Computed values

* Mg3HfNi4 (space group No. 123), (110) slab, 4.3 Å film: PBEsol E_surf 1.36 J m-2
* Sr2Pd4As3 (space group No. 119), (100) slab, 6.4 Å film: SCAN+rVV10 (remark: doubtful: it includes the strain energy of another functional's geometry) E_surf 1.22 J m-2
* Sr4HgPb2 (space group R-3m), (0001) surface, 9.2 Å film: PET-MAD-S 1.6 (machine-learned potential) E_surf 0.42 J m-2
* NaCuC2 (space group No. 123), (110) slab, 15.8 Å film: r2SCAN E_surf 0.22 J m-2
* LaPd8In2 (space group No. 2), (010) slab, 6.2 Å film: AM05 (remark: doubtful: it includes the strain energy of another functional's geometry) E_surf 1.47 J m-2
* Ag3O4 (space group P21/c), (010) surface, 13.8 Å film: r2SCAN E_surf 1.12 J m-2
* HfNb2Sb (space group No. 63), (001) slab, 5.3 Å film: HISS (remark: doubtful: it includes the strain energy of another functional's geometry) E_surf 2.09 J m-2
* TlCoBiCl6 (space group No. 149), (11-20) slab, 13.4 Å film: HSE06 E_surf 0.09 J m-2